DFT results

| formula | case | functional | remark | result |
|---|---|---|---|---|
| a-In-Zn-O (cation ratio In:Zn = 2:1) | O atom (bonded to 2 In and 1 Zn; 3.04 Å from the defect) at an O vacancy (charge +2; the missing O was bonded to 3 In; nearest metals In at 2.3 Å, In at 2.3 Å, In at 2.4 Å, Zn at 3.1 Å and In at 3.6 Å) | LAK on r²SCAN geometries | such values missed their lab check; a learned potential made the glass | nuclear quadrupole coupling constant C_Q of ¹⁷O 3.99 MHz |
| amorphous Ga-Zn oxide (Ga:Zn = 1:2) | O atom (bonded to 1 Ga and 2 Zn at 1.80 to 1.95 Å), defect-free, quenched sample 4 | r²SCAN | such values missed their lab check; a learned potential made the glass | nuclear quadrupole coupling constant C_Q of ¹⁷O 4.92 MHz; electric-field-gradient (EFG) asymmetry η 0.29 |
| amorphous Ga-Zn oxide (Ga:Zn = 1:5) | O atom (bonded to 1 Ga and 2 Zn; to 1 Ga and 3 Zn without the defect; 2.81 Å from the defect) at an O vacancy holding one H (charge +1; as H on metal; the missing O was bonded to 1 Ga and 2 Zn; nearest metals Zn at 1.7 Å, Zn at 1.8 Å, Ga at 2.9 Å, Zn at 3.0 Å and Zn at 3.5 Å) | r²SCAN | such values missed their lab check; a learned potential made the glass | nuclear quadrupole coupling constant C_Q of ¹⁷O 5.47 MHz; electric-field-gradient (EFG) asymmetry η 0.61 |
| amorphous In-Ga-Zn oxide (In:Ga:Zn = 3:2:1) | O atom (bonded to 2 In and 1 Ga at 1.82 to 2.18 Å), defect-free, quenched sample 8 | r²SCAN | such values missed their lab check; a learned potential made the glass | nuclear quadrupole coupling constant C_Q of ¹⁷O 5.22 MHz; electric-field-gradient (EFG) asymmetry η 0.26 |
| a-InGaZnO₄ (cooling rate 3 K/ps) | O atom (bonded to 2 In and 2 Zn; 3.27 Å from the defect) at an O vacancy (charge +2; the missing O was bonded to 2 Ga and 2 Zn; nearest metals Ga at 2.1 Å, Zn at 2.2 Å, Zn at 2.3 Å, Ga at 2.4 Å and In at 3.4 Å) | HSE06 on r²SCAN geometries | such values missed their lab check; a learned potential made the glass; the sign means little, as η is near 1 | nuclear quadrupole coupling constant C_Q of ¹⁷O 1.93 MHz |
| a-In-Zn-O (cation ratio In:Zn = 1:1) | O atom (bonded to 3 In and 1 Zn; 3.00 Å from the defect) at an O vacancy (charge 0; the missing O was bonded to 3 In; nearest metals In at 2.0 Å, In at 2.3 Å, In at 2.6 Å, Zn at 3.2 Å and Zn at 3.3 Å) | HSE06 on r²SCAN geometries | such values missed their lab check; a learned potential made the glass; it may ionize in a larger cell | nuclear quadrupole coupling constant C_Q of ¹⁷O -2.90 MHz |
| amorphous phase of In-Ga-Zn-O with 3:1:1 cation stoichiometry | O atom (neighbours Zn at 2.09 Å (which has 4 O), In at 2.19 Å (5 O), In at 2.25 Å (5 O), In at 2.31 Å (4 O); 2.42 Å from the defect) at an O vacancy holding one H (charge -1; as H on metal; the missing O was bonded to 2 In and 2 Zn; nearest metals Zn at 1.8 Å, Zn at 1.9 Å, In at 2.1 Å, In at 2.6 Å and Zn at 3.7 Å) | HSE06 on r²SCAN geometries | such values missed their lab check; a learned potential made the glass; it may ionize in a larger cell; metals trap two of the electrons, and in HSE06 such forms are almost never as stable as charge +1 | nuclear quadrupole coupling constant C_Q of ¹⁷O -1.35 MHz; electric-field-gradient (EFG) asymmetry η 0.71 |
| a-In-Ga-O (cation ratio In:Ga = 1:2) | O atom (bonded to 2 In and 2 Ga; to 2 In and 1 Ga without the defect; 3.39 Å from the defect) at an O vacancy (charge +2; the missing O was bonded to 1 In and 2 Ga; nearest metals In at 2.4 Å, Ga at 2.5 Å, Ga at 2.6 Å, Ga at 2.8 Å and Ga at 3.2 Å) | r²SCAN | such values missed their lab check; a learned potential made the glass; includes a lasting rearrangement of the glass | nuclear quadrupole coupling constant C_Q of ¹⁷O -1.98 MHz; electric-field-gradient (EFG) asymmetry η 0.78 |
| a-Ga-Zn-O (cation ratio Ga:Zn = 1:1) | O atom (bonded to 3 Ga; 3.28 Å from the defect) at an O vacancy (charge 0; the missing O was bonded to 1 Ga and 2 Zn; nearest metals Zn at 1.4 Å, Ga at 1.7 Å, Zn at 1.9 Å, Ga at 3.1 Å and Ga at 3.4 Å) | r²SCAN | such values missed their lab check; a learned potential made the glass | nuclear quadrupole coupling constant C_Q of ¹⁷O 5.85 MHz; electric-field-gradient (EFG) asymmetry η 0.27 |
| amorphous In-Ga-Zn oxide (In:Ga:Zn = 1:4:1) | O atom (bonded to 3 Ga at 1.83 to 1.94 Å), defect-free, quenched sample 8 | r²SCAN | such values missed their lab check; a learned potential made the glass | nuclear quadrupole coupling constant C_Q of ¹⁷O 5.86 MHz; electric-field-gradient (EFG) asymmetry η 0.28 |
| a-In-Ga-O (cation ratio In:Ga = 3:1) | O atom (bonded to 3 In at 2.04 to 2.09 Å), non-defective cell, melt-quench realization 6 | HSE06 on r²SCAN geometries | such values missed their lab check; a learned potential made the glass | nuclear quadrupole coupling constant C_Q of ¹⁷O 4.64 MHz |
| amorphous In-Zn oxide (In:Zn = 1:3) | O atom (bonded to 4 Zn at 1.96 to 2.01 Å), defect-free, quenched sample 7 | HSE06 on r²SCAN geometries | such values missed their lab check; a learned potential made the glass | nuclear quadrupole coupling constant C_Q of ¹⁷O -1.50 MHz |
| amorphous phase of In-Ga-Zn-O with 1:3:6 cation stoichiometry | O atom (bonded to 2 In and 2 Zn; 3.15 Å from the defect) at interstitial H (charge +1; as a hydroxyl; nearest metals Zn at 2.3 Å, Ga at 2.5 Å, Ga at 2.6 Å, Zn at 2.7 Å and Ga at 3.1 Å) | r²SCAN | such values missed their lab check; a learned potential made the glass | nuclear quadrupole coupling constant C_Q of ¹⁷O 2.28 MHz; electric-field-gradient (EFG) asymmetry η 0.35 |
| amorphous Ga-Zn oxide (Ga:Zn = 5:1) | O atom (bonded to 2 Ga and 1 Zn; 3.47 Å from the defect) at an O vacancy (charge 0; the missing O was bonded to 3 Ga; nearest metals Ga at 1.6 Å, Ga at 1.7 Å, Ga at 2.3 Å, Ga at 3.2 Å and Ga at 3.3 Å) | LAK on r²SCAN geometries | such values missed their lab check; a learned potential made the glass; includes a lasting rearrangement of the glass; the sign means little, as η is near 1 | nuclear quadrupole coupling constant C_Q of ¹⁷O -4.10 MHz |
| amorphous phase of In-Ga-Zn-O with 4:2:3 cation stoichiometry | O atom (bonded to 1 In and 3 Ga; 2.80 Å from the defect) at an O vacancy with one H 2.8 Å away (charge -1; as H on metal; the missing O was bonded to 3 In; the metals nearest to the vacant site are In at 1.9 Å, In at 2.0 Å, In at 2.5 Å, In at 3.1 Å and In at 3.2 Å) | HSE06 on r²SCAN geometries | such values missed their lab check; a learned potential made the glass; metals trap two of the electrons, and in HSE06 such forms are almost never as stable as charge +1 | nuclear quadrupole coupling constant C_Q of ¹⁷O -3.68 MHz |
| a-In-Ga-O (cation ratio In:Ga = 2:1) | O atom (bonded to 2 In and 1 Ga at 1.85 to 2.14 Å), non-defective cell, melt-quench realization 5 | HSE06 on r²SCAN geometries | such values missed their lab check; a learned potential made the glass | nuclear quadrupole coupling constant C_Q of ¹⁷O 5.73 MHz |
| amorphous phase of In-Ga-Zn-O with 10:1:1 cation stoichiometry | O atom (bonded to 4 In; 3.15 Å from the defect) at an O vacancy (charge 0; the missing O was bonded to 4 In; nearest metals In at 1.4 Å, In at 2.1 Å, In at 2.2 Å, In at 2.5 Å and In at 3.8 Å) | HSE06 on r²SCAN geometries | such values missed their lab check; a learned potential made the glass; it may ionize in a larger cell | nuclear quadrupole coupling constant C_Q of ¹⁷O -1.94 MHz |
| amorphous In-Ga oxide (In:Ga = 1:5) | O atom (bonded to 1 In and 2 Ga at 1.81 to 2.28 Å), defect-free, quenched sample 3 | HSE06 on r²SCAN geometries | such values missed their lab check; a learned potential made the glass; the sign means little, as η is near 1 | nuclear quadrupole coupling constant C_Q of ¹⁷O 5.53 MHz |
| amorphous phase of In-Ga-Zn-O with 5:1:6 cation stoichiometry | O atom (bonded to 1 In and 2 Zn at 1.94 to 2.12 Å), non-defective cell, melt-quench realization 7 | r²SCAN | such values missed their lab check; a learned potential made the glass; the sign means little, as η is near 1 | nuclear quadrupole coupling constant C_Q of ¹⁷O 3.68 MHz; electric-field-gradient (EFG) asymmetry η 0.91 |
| amorphous phase of In-Ga-Zn-O with 2:3:1 cation stoichiometry | O atom (bonded to 2 In, 1 Ga and 1 Zn; 3.36 Å from the defect) at interstitial H (charge -1; as a hydroxyl; nearest metals In at 2.6 Å, Ga at 2.6 Å, In at 2.7 Å, Ga at 2.8 Å and In at 2.8 Å) | LAK on r²SCAN geometries | such values missed their lab check; a learned potential made the glass; metals trap two of the electrons, and in HSE06 such forms are almost never as stable as charge +1; includes a lasting rearrangement of the glass | nuclear quadrupole coupling constant C_Q of ¹⁷O -4.70 MHz |
| amorphous phase of In-Ga-Zn-O with 3:1:2 cation stoichiometry | O atom (bonded to 2 In and 2 Zn; 3.47 Å from the defect) at an O vacancy with one H 2.1 Å away (charge -1; as H on metal; the missing O was bonded to 3 In; the metals nearest to the vacant site are In at 1.8 Å, In at 2.1 Å, In at 2.5 Å, In at 3.7 Å and In at 3.7 Å) | LAK on r²SCAN geometries | such values missed their lab check; a learned potential made the glass; the structure isn't a minimum in HSE06; it may ionize in a larger cell; metals trap two of the electrons, and in HSE06 such forms are almost never as stable as charge +1 | nuclear quadrupole coupling constant C_Q of ¹⁷O -1.51 MHz |
| amorphous phase of In-Ga-Zn-O with 2:1:3 cation stoichiometry | O atom (bonded to 1 In, 1 Ga and 2 Zn; 3.69 Å from the defect) at an O vacancy holding two H (charge +2; as one H on metal and a hydroxyl; the missing O was bonded to 4 In; nearest metals In at 2.2 Å, In at 2.2 Å, In at 2.5 Å, Zn at 3.0 Å and In at 3.1 Å) | r²SCAN | such values missed their lab check; a learned potential made the glass; includes a lasting rearrangement of the glass | nuclear quadrupole coupling constant C_Q of ¹⁷O 1.39 MHz; electric-field-gradient (EFG) asymmetry η 0.57 |
| a-In-Ga-O (cation ratio In:Ga = 1:1) | O atom (bonded to 4 In; 3.12 Å from the defect) at an O vacancy with one H 3.2 Å away (charge -1; as H on metal; the missing O was bonded to 1 In and 2 Ga; the metals nearest to the vacant site are In at 1.7 Å, Ga at 1.7 Å, Ga at 2.2 Å, Ga at 2.6 Å and Ga at 3.5 Å) | HSE06 on r²SCAN geometries | such values missed their lab check; a learned potential made the glass; metals trap two of the electrons, and in HSE06 such forms are almost never as stable as charge +1; includes a lasting rearrangement of the glass; the sign means little, as η is near 1 | nuclear quadrupole coupling constant C_Q of ¹⁷O 1.24 MHz |
| amorphous In-Zn oxide (In:Zn = 1:2) | O atom (bonded to 1 In and 2 Zn; to 1 In and 3 Zn without the defect; 2.19 Å from the defect) at an O vacancy (charge 0; the missing O was bonded to 1 In and 3 Zn; nearest metals Zn at 1.7 Å, Zn at 1.8 Å, In at 2.2 Å, Zn at 2.7 Å and In at 3.0 Å) | HSE06 on r²SCAN geometries | such values missed their lab check; a learned potential made the glass; it may ionize in a larger cell; includes a lasting rearrangement of the glass | nuclear quadrupole coupling constant C_Q of ¹⁷O 4.18 MHz |